DFT results

Q: What does r2SCAN with HSE06 band edges give for a native dysprosium interstitial in monoclinic dysprosium sesquioxide in C2/m, No. 12 (remark: further charges may be stable)?
A: The 300 K emission peak width (FWHM) for capture of a VBM hole by the +2 charge state is 0.49 eV.

Task: estimate the DFT (r2SCAN) result for the (001) surface of BiCuO3 in Pnma (ending in Bi (out of Bi2Cu2) over 2 O, O, BiCu2 (out of Bi2Cu2) and O).
Answer: occupied surface-state energy relative to the VBM 0.16 eV, bulk CBM minus lowest unoccupied surface-state energy 0.31 eV and isotropic surface stress f (tensile positive) 0.1 N/m

Q: What does hybrid DFT (HSE06) give for a native titanium interstitial in TiGe$_{2}$O$_{6}$ in C2/c, No. 15?
A: The (3+/4+) charge transition level above the VBM is 1.77 eV, the (3+/4+) charge transition level below the CBM is 3.36 eV, the (2+/3+) charge transition level above the VBM is 3.87 eV and the (2+/3+) charge transition level below the CBM is 1.26 eV.

Task: estimate the r2SCAN+U+rVV10 result for Ca$_{2}$MnI$_{6}$ (calcium manganese iodide) in R$\bar{3}$, No. 148.
Answer: E$_{exf}$ per unit area 11.1 meV/Å², E$_{exf}$ per atom 61 meV atom⁻¹ and depth of the monolayer valence band maximum below the vacuum level 6.71 eV

Task: estimate the DFT (r2SCAN) result for a (10$\bar{1}$)-oriented surface of Fe$_{5}$O$_{7}$ (iron oxide) in C2/m, No. 12 (top layer FeO, then O and, on the other side, top layer FeO, then FeO and O).
Answer: γ$_{avg}$ 1.31 J m⁻² and half the trace of the mean surface stress tensor (tensile positive) -0.7 N/m

Task: estimate the RPA+ on r2SCAN's orbitals result for V$_{\mathrm{Zn}}$-mediated Al$_{\mathrm{Zn}}$ diffusion in ZnS (zinc monosulfide) (zinc-blende, 1- charge state) (remark: this method missed its lab check).
Answer: E$_{m}$ (3D) 1.46 eV

Task: estimate the DFT (r2SCAN) result for a (10$\bar{1}$0)-oriented surface of Mn-Ni compound Mn$_{3}$Ni in P6$_{3}$/mmc, No. 194 (top layer 2 Mn, then MnNi).
Answer: isotropic surface stress f (tensile positive) 0.2 N/m

Q: What does hybrid DFT (HSE06) give for the complex formed by a substitutional indium impurity and a substitutional silicon impurity in Ge (germanium) (remark: shallow levels aren't counted)?
A: The only stable charge state is -1 e.

Q: What does DD-RSH-CAM give for interstitial H in TaI2Cl3 in P-1?
A: The (0/+) charge transition level above the VBM is 2.01 eV, the (0/+) charge transition level below the CBM is 1.32 eV, the (-/0) charge transition level above the VBM is 2.85 eV and the (-/0) charge transition level below the CBM is 0.49 eV.

Task: estimate the r2SCAN+U result for the (10-10) surface of SrMgCoF6 in P-31c (ending in Co (out of MgCo) over half a plane of F, half a plane of F, Mg (out of MgCo) and Sr2F4).
Answer: displacement of surface cobalt atoms away from the middle of the slab -0.26 Å

Task: estimate the DFT (r2SCAN) result for a (110)-oriented surface of Mg$_{3}$Ir$_{3}$Si$_{8}$ (magnesium iridium silicide) in F$\bar{4}$3m, No. 216 (top layer MgSi$_{2}$, then 2 Ir and 4 Si).
Answer: isotropic surface stress f (tensile positive) 0.4 N/m

Task: estimate the DFT (r2SCAN) result for the (100) surface of Cd2ZnO3 in Imm2 (ending in Cd2ZnO3 over Cd2ZnO3, from the bulk band edges).
Answer: CBM depth below vacuum 5.56 eV

Task: estimate the r2SCAN with HSE06 band edges result for antisite indium on the germanium sublattice in cubic indium digermanate (remark: further charges may be stable).
Answer: 0–0 transition energy for electron capture starting from charge state 0 1.93 eV, reorganisation energy λ for electron capture by a centre of charge 0 0.98 eV, average phonon energy for electron capture in charge state 0 62 meV, lower-bound estimate of the Huang–Rhys parameter S for electron trapping in charge state 0 15.7, classical electron capture barrier for charge state 0 0.23 eV and peak photon energy emitted if electron capture by the 0 charge state is radiative 0.95 eV

Task: estimate the DFT (r2SCAN) result for a (001)-oriented surface of Nb-Mo compound NbMo$_{7}$ in P4/mmm, No. 123 (top layer NbMo, then 2 Mo).
Answer: workfunction 3.74 eV

Q: What does r2SCAN with HSE06 band edges give for a tungsten-on-silicon substitution in 3C-carborundum in F$\bar{4}$3m, No. 216?
A: The number of unpaired electrons in the +2 charge state is 0.00, the number of unpaired electrons in the +1 charge state is 1 and the number of unpaired electrons in the 0 charge state is 2.

Task: estimate the CCSD(T) embedded in RPA+ result for Pt migration by the interstitial mechanism in ZnSe (zinc-blende, charge 0) (remark: this method missed its lab check).
Answer: E$_{m}$ (3D) 0.71 eV

Task: estimate the DD-RSH-CAM result for F on O's site in KNaSmTaO5 in P4/nmm (site 8j at 0.02 0.02 0.67) (remark: further charges may be stable; 4f levels left out).
Answer: (0/+) charge transition level above the VBM 6.11 eV, (0/+) charge transition level below the CBM 0.80 eV, (-/0) charge transition level above the VBM 6.49 eV and (-/0) charge transition level below the CBM 0.42 eV

Q: What does DFT (r2SCAN) give for a (110)-oriented surface of Bi$_{3}$RhO$_{7}$ (bismuth rhodium oxide) in C222$_{1}$, No. 20 (top layer 2 O, then 2 O and 2 Bi)?
A: The workfunction is 6.13 eV.

Task: estimate the r2SCAN with HSE06 band edges result for antisite gallium on the beryllium sublattice in CuBeGaSe$_{3}$ (copper beryllium gallium selenide) in Cm, No. 8 (growth conditions most conducive to defect formation) (remark: further charges may be stable).
Answer: energy of defect formation with the Fermi level at the gap centre 0.68 eV

Task: estimate the hybrid DFT (HSE06) result for the (010) surface of Na2MgCl4 in Pbam (ending in Cl over Mg, from the bulk band edges).
Answer: CBM depth below vacuum 2.03 eV

Task: estimate the hybrid DFT (HSE06) result for a (011)-oriented surface of SbN$_{2}$F$_{5}$ in Immm, No. 71 (top layer N, then N, from the bulk band edges).
Answer: CBM depth below vacuum 5.39 eV

Task: estimate the r2SCAN+rVV10 with HSE06 band edges result for Se on Cd's site in Mg2Cd3Se5 in I-4m2 (site 2a at 0 0 0) (remark: further charges may be stable).
Answer: number of unpaired electrons in the +2 charge state 0.00, number of unpaired electrons in the +1 charge state 1, number of unpaired electrons in the 0 charge state 0.00 and number of unpaired electrons in the -2 charge state 0.00

Task: estimate the hybrid DFT (HSE06) result for a lanthanum-on-strontium substitution in SrGa$_{2}$O$_{4}$ (strontium gallate) in P2$_{1}$/c, No. 14 (reduced coordinates (0.2, 0.15, 0.2), position 4e).
Answer: (0/+) charge transition level above the VBM 4.53 eV and (0/+) charge transition level below the CBM 0.04 eV

Q: What does hybrid DFT (HSE06) give for a (111)-oriented surface of Sc$_{2}$CrF$_{8}$ (scandium chromium fluoride) in C2/m, No. 12 (top layer F, then F and F, from the bulk band edges)?
A: The CBM depth below vacuum is 2.24 eV.

Q: What does hybrid DFT (HSE06) give for the complex formed by a gallium-on-indium substitution and a tungsten-on-indium substitution in c-diindium trioxide?
A: The binding energy E$_{b}$ (Fermi level at the host's own trapped hole's level, positive = bound) is 0.09 eV, the binding energy E$_{b}$ (E$_{F}$ at midgap, positive = bound) is 0.21 eV, the binding energy E$_{b}$ (E$_{F}$ at the CBM, positive = bound) is 0.21 eV and the binding energy E$_{b}$ (neutral pair from neutral constituents, positive = bound) is 0.21 eV.

Q: What does r2SCAN with HSE06 band edges give for a tellurium vacancy in ordered AgTe$_{0.5}$S$_{1.5}$ in Cc, No. 9 (remark: further charges may be stable)?
A: The (+/2+) charge transition level above the VBM is 0.14 eV, the (+/2+) charge transition level below the CBM is 2.13 eV, the (0/+) charge transition level above the VBM is 0.65 eV, the (0/+) charge transition level below the CBM is 1.62 eV, the (2-/0) charge transition level above the VBM is 1.69 eV and the (2-/0) charge transition level below the CBM is 0.58 eV.

Task: estimate the hybrid DFT (HSE06) result for a silicon-on-phosphorus substitution in CaAgP (calcium silver phosphide) in P$\bar{6}$2m, No. 189 (Wyckoff position 1a (0, 0, 0)).
Answer: (-/0) charge transition level above the VBM 0.02 eV and (-/0) charge transition level below the CBM 0.13 eV

Task: estimate the DD-RSH-CAM result for N on O's site in CaBi2Ta2O9 in Cmc21 (site 8b at 0.09 0.45 0.15).
Answer: (2+/3+) charge transition level above the VBM 0.71 eV and (2+/3+) charge transition level below the CBM 4.29 eV

Q: What does hybrid DFT (HSE06) give for a native tin interstitial in TiSn$_{2}$O$_{4}$ (titanium tin oxide) in P4$_{2}$/mbc, No. 135 (remark: further charges may be stable)?
A: The (2+/4+) charge transition level above the VBM is 0.86 eV, the (2+/4+) charge transition level below the CBM is 1.09 eV, the (0/2+) charge transition level above the VBM is 1.53 eV and the (0/2+) charge transition level below the CBM is 0.43 eV.

Q: What does r2SCAN+rVV10 give for a randomly substituted solid solution of GaSb$_{0.244}$P$_{0.756}$ in F$\bar{4}$3m, No. 216?
A: The enthalpy of formation is -0.40 eV atom⁻¹.

Task: estimate the r2SCAN+rVV10 with HSE06 band edges result for a nitrogen vacancy in C$_{2}$H$_{4}$K$_{2}$N$_{2}$O$_{5}$ in P2$_{1}$/c, No. 14 (defect on 4e at 0.26, 0.51, 0.52, at the chemical potentials of the phases the host would decompose to).
Answer: energy of defect formation with the Fermi level at the gap centre 0.14 eV

Task: estimate the DFT (r2SCAN) result for a (111)-oriented surface of γ′-TiCo$_{3}$ (top layer TiCo$_{3}$, then TiCo$_{3}$).
Answer: displacement of surface titanium atoms away from the middle of the slab 0.03 Å and displacement of surface cobalt atoms away from the middle of the slab -0.05 Å